Calculated properties

Si(100)-2×1:H, with a single H on every dimer atom, reaction Si-H* + RuCpEt(CO)2 → Si-Ru(C5H5)(CO)2* + C2H6 (RuCpEt(CO)2 = dicarbonyl(cyclopentadienyl)(ethyl)ruthenium), 1.18 nm² cell
functional: r²SCAN+rVV10
length of the new Ru-Si bond in the product: 2.42 Å